Computed values

At the r2SCAN+U level, Mn5(SO3)2(SO4)(OH)4·2H2O (P21/m) shows an electron mass (at 3° from the normal to the ab plane) of 0.79 m_e, an electron mass (at 3° from a) of 0.89 m_e and an electron mass (along b) of 0.90 m_e.

At the r2SCAN+rVV10 level, Cs4KNaSb2 (P-6m2) shows an electrons per atom (filled shells, Cs 5p) of 6.0, a band centre from the valence band top (filled shells, Cs 5p) of -9.78 eV, an electrons per atom (filled shells, K 3p) of 6.0, a band centre from the valence band top (filled shells, K 3p) of -14.71 eV, an electrons per atom (filled shells, Sb 5s) of 1.8 and a band centre from the valence band top (filled shells, Sb 5s) of -7.25 eV.